## HfSiO4 (space group I41/amd), B on Si's site next to Y on Hf's site, charge 0, Cs symmetry, local vibrational mode: the 2nd highest of 3
r2SCAN results
remark: its lab check passed, but had no case like this; may lie within the host's longitudinal optical band
ω_harm: 1154 1/cm
harmonic vibrational frequency with the defect's ¹¹B replaced by ¹⁰B: 1181 1/cm